With LAK on r2SCAN geometries, we obtain for an O atom (bonded to 1 In and 2 Ga; 2.98 Å from the defect) at interstitial H (charge +1; as a hydroxyl; nearest metals Ga at 2.4 Å, Ga at 2.5 Å, In at 2.6 Å, Ga at 2.9 Å and In at 3.3 Å) in amorphous In-Ga oxide (In:Ga = 1:2) (remark: such values missed their lab check; a learned potential made the glass; includes a lasting rearrangement of the glass) an electric quadrupole coupling constant C_Q of the O-17 nucleus of 5.27 MHz.

With HSE06, we obtain for Si on C's site next to Ti on Si's site in 4H-SiC in P63mc (in its lowest form at each charge) (remark: not checked against measurements) a relaxation volume in charge state 0 of 18.5 Å3, a biaxial strain coefficient of the formation energy, (001) plane, tensile strain positive, charge state q = 0 of -630 meV/% and a ∂E_form/∂ε for [100] uniaxial loading with free lateral relaxation, tensile strain positive, charge 0 of -249 meV/%.